Calculated properties

tetragonal InTlTe2 (I4/mcm) / r2SCAN with spin–orbit coupling / r2SCAN gap with the coupling: 0.64 eV [lab value: band gap = 0.86 eV (indirect)]
Cs2Ga2O(BO3)2 (P21/c) / r2SCAN with spin–orbit coupling / r2SCAN gap with the coupling: 4.61 eV
C8H13Br2NO4 (P2_1) / r2SCAN with spin–orbit coupling / r2SCAN gap with the coupling: 3.35 eV
C13H10N4O4 (P-1) / r2SCAN with spin–orbit coupling / r2SCAN gap with the coupling: 2.06 eV
GaPSe2S2 (P222) / r2SCAN with spin–orbit coupling / r2SCAN gap with the coupling: 1.90 eV
SnGa2MgAs4 (I-42m) / r2SCAN with spin–orbit coupling / r2SCAN gap with the coupling: 0.74 eV
AgAsS2 (C2/c) / r2SCAN with spin–orbit coupling / r2SCAN gap with the coupling: 1.78 eV [lab value: AgAsS2 (phase not stated): band gap = 2.08 eV (295 K, indirect, polarization perpendicular to crystal axis, indirect absorption edge)]
C13H16AgBrN2 (P-1) / r2SCAN with spin–orbit coupling / r2SCAN gap with the coupling: 3.52 eV
C9H12ClN (P-1) / r2SCAN with spin–orbit coupling / r2SCAN gap with the coupling: 2.98 eV
Bi2Rb2O5 (P1) / r2SCAN with spin–orbit coupling / r2SCAN gap with the coupling: 2.33 eV
TaAlSr2O6 (P4/mmm) / r2SCAN with spin–orbit coupling / r2SCAN gap with the coupling: 1.48 eV
Ra2TeSe (R-3m) / r2SCAN with spin–orbit coupling / r2SCAN gap with the coupling: 2.03 eV
C14H12Cl2Cu2N6 (C2/c) / r2SCAN with spin–orbit coupling / r2SCAN gap with the coupling: 1.38 eV
PdSe4S2Br2 (P-1) / r2SCAN with spin–orbit coupling / r2SCAN gap with the coupling: 1.07 eV
CdSrAsF (P4/nmm) / r2SCAN with spin–orbit coupling / r2SCAN gap with the coupling: 1.30 eV
BaGeF6 (R-3m) / r2SCAN with spin–orbit coupling / r2SCAN gap with the coupling: 7.17 eV
TcK2RbO4 (I-42m) / r2SCAN with spin–orbit coupling / r2SCAN gap with the coupling: 0.93 eV
Au2CaBr8 (I422) / r2SCAN with spin–orbit coupling / r2SCAN gap with the coupling: 0.71 eV
InScF4 (C2/c) / r2SCAN with spin–orbit coupling / r2SCAN gap with the coupling: 2.97 eV
AgYS2 (R-3m) / r2SCAN with spin–orbit coupling / r2SCAN gap with the coupling: 2.40 eV
HfKRbS3 (C2/c) / r2SCAN with spin–orbit coupling / r2SCAN gap with the coupling: 2.56 eV
KSrAsCl6 (P312) / r2SCAN with spin–orbit coupling / r2SCAN gap with the coupling: 3.72 eV
C5H10Br2O2 (P21/c) / r2SCAN with spin–orbit coupling / r2SCAN gap with the coupling: 5.15 eV
CsAs3O8 (C2/c) / r2SCAN with spin–orbit coupling / r2SCAN gap with the coupling: 3.36 eV